- hydroxylated (101) face of α-cristobalite SiO2 with 4.9 OH nm⁻² present as single silanols, band of the Si-O stretch of O bonded to Hf and Si (mixed with the Hf-O stretch of O bonded to Hf and Si; one mode per cell) at the reacting site before the step O-HfCl3* + H2O → O-HfCl2(OH)* + HCl (earlier: HfCl4 binds at O-H and loses Cl as HCl), cell covering 1.6 square nanometres: r2SCAN+rVV10 (remark: not checked against measurements) infrared intensity I⊥ (per cell, field perpendicular to the surface plane) 330 km/mol
- tetragonal Ru2Al3 [I4/mmm], randomly placed interstitial O atoms, defect-to-lattice-site ratio 3.0:100, frozen ions, orientationally averaged: PBEsol + Kubo-Greenwood (remark: not checked against measurements; the extrapolation to zero broadening is over 20% unsure) electrical resistivity in the T → 0 limit 51.6 μΩ-cm, specific residual resistivity of the defects ρ0/c 17 μΩ cm per % of sites
- porous OSG (SiCOH) with CH3/Si = 2/3 (Si27C18O45H54 cell), reaction Si-CH3 + H2O → Si-OH + CH4 of one molecule with one Si-CH3 bond, reactant state with the molecule at one bond selected as typical: 1.84 Å long, 3 O and 1 C on the attacked Si, 3 H and 1 Si on the outgoing C, whose other bonds lie at 110°, 111° and 111° to it: r2SCAN+rVV10 (remark: the glass is a bond-switching model) partial charge of the attacked silicon from Bader analysis 3.15 e, AIM charge on the departing carbon atom -0.74 e, Bader charge of the molecule-derived O -1.24 e, partial charge (Bader) on the transferred H 0.61 e
- 2H-MoS2 (P63/mmc) substitutionally doped with vanadium to 3.7×10²⁰ cm⁻³ (2% of the molybdenum sites), layered bulk, neutral dopants in a periodic supercell, undoped r2SCAN+rVV10 lattice parameters, without SOC: r2SCAN on r2SCAN+rVV10 geometries (remark: not checked against measurements) Fermi level position below the valence band maximum 0.220 eV, distance of the Fermi level below the bottom of the conduction band 1.222 eV
- gaseous Sn(dmamp), name: (1-dimethylamino-2-methyl-2-propoxo)tin: binary-encounter-Bethe (BEB) theory on Hartree-Fock orbitals with an ωB97M-V threshold (remark: not checked against measurements) Maxwellian electron-impact ionization rate coefficient at Te = 2 eV 2.8e-15 m³/s, Maxwellian electron-impact ionization rate coefficient at Te = 3 eV 1.1e-14 m³/s, Maxwellian electron-impact ionization rate coefficient at Te = 5 eV 4.4e-14 m³/s, Maxwellian electron-impact ionization rate coefficient at Te = 10 eV 1.8e-13 m³/s
- O-covered Mo(110) (0.50 ML, threefold sites, 2×1), intact adsorbed benzaldehyde, surface concentration Γ = 0.89 nm⁻²: r2SCAN on r2SCAN+rVV10 geometries Φ_(surface+adsorbate) 4.75 eV
- silicon dangling bond with two O back-bonds and one Si back-bond near the SiO2/Si(111) interface, 1.4 Å into the amorphous SiO2 from interface 1, total charge 0, reaction: Si• + H2 → Si-H + H: RPBE (remark: one path at one site in one model; the released atom ends up bonded, not free; an end point may not be fully relaxed; more than one step, with one saddle converged; the same calculation in HSE06 missed its lab check) ETS − EIS 0.56 eV
- Si(100)-(2×1):H surface (one H per dimer atom) after substitution of Br for H at 6.8 sites/nm², recoil ejection of Br from the surface, outermost Br atom with 1 Br-Si bond to the surface, recoil along the outward surface normal, 1.18 nm² cell, 0 K: r2SCAN meta-GGA bond length d_Br–Si to the substrate before the impulse 2.22 Å, Bader effective charge of the struck bromine atom before momentum transfer -0.65 e
- gas-phase dissociation YCp3 → YCp2 + Cp: PBE0-D3(BJ)//ωB97X-D3(BJ) (remark: not checked against measurements) bond dissociation energy at 0 K 3.95 eV
- H interstitial in amorphous In-Ga-Zn-O (In:Ga:Zn = 1:3:6), charge +1, H bonded to an O whose Zn neighbours lie at 1.99, 2.05, 2.06 Å, next O at 2.37 Å from the H: r2SCAN meta-GGA (remark: a learned potential made the glass; this method's wavenumbers just missed their lab check) harmonic O–H stretch wavenumber 3652 cm⁻¹, O-H bond length 0.970 Å, Bader atomic charge of H 0.57 e
- tetragonal LaPd2Si2 [I4/mmm]: RPBE + Boltzmann transport (remark: the same calculation in r2SCAN missed its lab check) ρa(295 K), phonon-limited 27.0 μΩ-cm, electron-phonon resistivity at 295 K along [001] 11.2 μΩ-cm, average electrical resistivity over crystal directions at 295 K, phonon scattering only 18.3 μΩ-cm
- gaseous (CH3)2SiHOSiH(CH2)CH3: ωB97M-V//ωB97X-D3(BJ) (remark: not checked against measurements) adiabatic ionisation energy to the rearranged cation 5.43 eV
- non-crystalline SiOCN with 11 atom % H (represented by Si40O40N18C10H14), one He atom: rev-vdW-DF2 on r2SCAN+rVV10 geometries (remark: not checked against measurements; the glass is a bond-switching model) permeation energy barrier ΔE_perm (top of the easiest pathway through the glass, with the free gas as zero), median value for 5 cells 0.26 eV, energy barrier for diffusion along the easiest path through the glass (highest point minus lowest-energy site, median of 5 supercells) 0.32 eV
- two-atom system of uncharged C and Mg in free space, lowest electronic state found, classical scattering, repulsive part of the potential, vs. center-of-mass energy: scalar-relativistic CCSD(T) (remark: not checked against measurements) momentum-transport cross section for collisions at 100 eV 1.69 Å², momentum-transport cross section for collisions at 300 eV 0.831 Å², momentum-transport cross section for collisions at 1000 eV 0.339 Å², momentum-transport cross section for collisions at 3000 eV 0.116 Å²
- amorphous In-Ga-Zn oxide (In:Ga:Zn = 2:1:2), O atom (bonded to 1 In, 1 Ga and 2 Zn at 1.89 to 2.19 Å), defect-free, quenched sample 4: r2SCAN meta-GGA (remark: such values missed their lab check; a learned potential made the glass) NQCC C_Q for ¹⁷O 3.36 MHz, asymmetry parameter η of the electric field gradient tensor 0.87
- RhBr(CO)3(g) dissociating to RhBr(CO)2(g) and CO(g): ωB97M-V//ωB97X-D3(BJ) (remark: not checked against measurements) bond dissociation energy at 0 K 1.33 eV
- single F-for-O substitution in an amorphous oxide with cation composition In:Ga:Zn = 1:1:2, at an O site originally bonded to In at 2.04 Å, Zn at 2.07 Å, Zn at 2.10 Å, In at 2.17 Å, Fermi level at the conduction band minimum, against ½F2 and ½O2: HSE06 hybrid DFT (remark: a learned potential made the glass; not checked against measurements; one site in one model) defect formation energy, q = +1 -0.84 eV, defect formation energy, q = -1 -0.56 eV
- am-Ga2O3, nearest metal to an H on metal at an O vacancy holding two H (charge +2): HSE06 ΔSCF on r2SCAN geometries (remark: not checked against measurements; a learned potential made the glass; without the cell's charged background, about 0.2 eV higher per unit of positive charge) average Ga 2p chemical shift at 4 gallium sites from the mean gallium binding energy in the defect-free film 0.34 eV, lowest shift in Ga 2p core-electron binding energy (ΔCEBE) among 4 gallium sites, measured from the gallium mean in the defect-free film -0.02 eV, highest gallium 2p binding-energy shift among the 4 sites occupied by gallium, with that element's mean in the defect-free film taken as zero 0.62 eV
- amorphous MoO3 with 4.1 OH per nm² (a model of molybdenum's native oxide), reaction O-[C3H9Si]* + MoO2Cl2 → O-MoOCl2(O[C3H9Si])* at a full inhibitor layer of (dimethylamino)trimethylsilane (bound by SiMe3(NMe2) + H* → SiC3H9* + C2H7N; 2.7 per nm²), less one molecule per cell,, 1.46 nm² cell, gas at 10 Pa: transition-state theory on r2SCAN+rVV10 (remark: not checked against measurements; from a constrained structure, not a true saddle; one patch of a glass that a learned potential made; the product can fall back, so it assumes a further step that takes 1 s; with estimated vibrations) common logarithm of the net per-site reaction rate in s⁻¹ at 250 °C, competition from other reactions ignored -15.0, common logarithm of the net per-site reaction rate in s⁻¹ at 400 °C, competition from other reactions ignored -13.4, common logarithm of the net per-site reaction rate in s⁻¹ at 550 °C, competition from other reactions ignored -13.5
- cubic Y2O3 [Ia-3], V_{O} defect, spin-1/2 center with charge +1 and roughly C1 symmetry: DD-PBE0 on HSE06 geometries total oxygen spin population 0.26 electrons, total yttrium spin population 0.73 electrons
- orthorhombic HfIrGe [Pnma], r2SCAN-optimized geometry with lattice parameters b < a < c: DFT (PBEsol) ballistic-limit conductance per cross-sectional area, current crossing the (111) plane 0.385 ×10¹⁵ S/m²
- hydrogenated amorphous silicon (a-Si:H) containing 10% hydrogen (H12Si108 supercell), reaction Si-Si + H2O → Si-OH + H-Si of one molecule with one Si-Si bond, at one 2.45 Å bond picked for a low transition state, with the attacked Si bonded to 1 H and 3 Si, and the leaving Si to 4 Si at angles of 109°, 119° and 122° to the bond, with the molecule beside it, before it reacts: r2SCAN+rVV10 (remark: a learned potential made the glass) partial charge of the attacked silicon from Bader analysis 0.44 e, AIM charge on the departing silicon atom 0.06 e, Bader charge of the molecule-derived O -1.25 e, partial charge (Bader) on the transferred H 0.60 e
- added Al atom in a-In2O3, q = +3, cell-to-cell mean: r2SCAN+rVV10 on r2SCAN geometries (remark: not checked against measurements; a learned potential made the glass) diffusion barrier for 10 Å of travel starting at the global-minimum site 3.16 eV
- rhombohedral NaSn2As2 [R-3m], at the r2SCAN equilibrium geometry: DFT (PBEsol) (remark: without dispersion, so weakly bound layers or chains may lie too far apart) ballistic-limit conductance per cross-sectional area, current crossing the (0001) plane 0.180 ×10¹⁵ S/m², ballistic-limit conductance per cross-sectional area, current crossing the (10-10) plane 0.254 ×10¹⁵ S/m², ballistic-limit conductance per cross-sectional area, current crossing the (11-20) plane 0.258 ×10¹⁵ S/m², ballistic-limit conductance per cross-sectional area, current crossing the (10-11) plane 0.252 ×10¹⁵ S/m²
- the reaction Ir(CH2CHCH2)(CO)3* → Ir(CO)3* + CH2CHCH2* on Ir(211): rev-vdW-DF2 (remark: this method puts whole depositions too far uphill) ΔE of reaction with adsorbates at infinite separation -2.48 eV
- hydrogenated amorphous silicon carbonitride (SiCN:H) with 39% H (modelled as Si36N22C28H54), reaction Si-C + H2O → Si-OH + H-C of one molecule with one Si-C bond, at one 1.9 Å bond picked as typical, with the attacked Si bonded to 1 N and 3 C, and the leaving C to 1 H and 3 Si at angles of 104°, 110° and 121° to the bond: r2SCAN+rVV10 (remark: this method missed its lab check on reaction energies; the glass is a bond-switching model) energy of reaction from the separated gas molecule and glass, negative when energetically favored 1.04 eV
- 4H-SiC [P63mc], O on C's site next to interstitial H, 4H polytype, charge 0, spin 1/2, on the quasi-cubic site of C, about C1 symmetry, nucleus: Si with 1 H at 1.55 Å and 3 C at 1.86 to 1.90 Å, 3.29 Å from the atom with the most spin: HSE06 hybrid DFT (remark: this charge is never the stable one; the isotropic part lacks core polarization) smallest-magnitude principal value of the ²⁹Si hyperfine tensor -219 MHz, ²⁹Si principal hyperfine coupling constant (intermediate in magnitude) -219 MHz, ²⁹Si HF tensor principal value Aii (largest in magnitude) -289 MHz
- amorphous In-Ga oxide (In:Ga = 2:1), O atom (neighbours Ga at 1.84 Å (which has 5 O), In at 2.08 Å (6 O), In at 2.25 Å (6 O); 2.83 Å from the defect) at interstitial H (charge 0; as H on metal; nearest metals In at 2.1 Å, Ga at 2.7 Å, In at 2.8 Å, In at 3.2 Å and Ga at 3.2 Å): LAK on r2SCAN geometries (remark: a learned potential made the glass; the structure isn't a minimum in HSE06; this form is never the stable one in HSE06) A_iso(¹⁷O) -12.6 MHz, principal ¹⁷O HFCC (smallest in magnitude) -5.9 MHz, intermediate-magnitude principal value of the ¹⁷O hyperfine tensor -6.2 MHz, largest-magnitude principal component of the oxygen-17 hyperfine interaction -25.9 MHz
- gas-phase dissociative electron attachment e⁻ + Zn(OiPr)2 → Zn(OiPr)⁻ + OiPr: PBE0-D3(BJ)//ωB97X-D3(BJ) (remark: not checked against measurements) thermodynamic threshold energy at 0 K 1.84 eV
- reduced-density amorphous InGaZnO4 (ρ = 5.24 g cm⁻³), In atom (bonded to 4 O at 2.03 to 2.11 Å), defect-free, melt-quenched sample 1: LAK on r2SCAN geometries (remark: such values missed their lab check, which had only other elements; a learned potential made the glass) ¹¹⁵In NQCC (C_Q) 268 MHz
- an adatom of S on free-standing monolayer 2H-MoSe2: HSE06 hybrid DFT (remark: not checked against measurements) neutral formation energy referenced to α-S 1.37 eV
- Si dangling bond (backed by two Ge and one Si) with added NH2 near the interface of HfO2/SiO2 on Si0.75Ge0.25(001) strained to Si, Si0.75Ge0.25 side of interface 4, the lower (001) face of Si0.75Ge0.25 against SiO2, 0.6 Å in: r2SCAN meta-GGA (remark: one site in one model; shallow levels aren't counted; a lower structure may be missing; the passivant also bonds to other atoms) defect charge q stable over the whole Si0.75Ge0.25 bandgap 0.00 e